DFT results

## Zr4HfSSe9 [Cm]
rev-vdW-DF2 results
remark: doubtful: the gap is so narrow that the bands may be inverted
harmonic mean of the directional hole effective masses: 0.549 m0

## BiHgBaNa [F-43m]
r2SCAN+SOC results
remark: doubtful
harmonic mean of the directional hole effective masses: 0.173 m0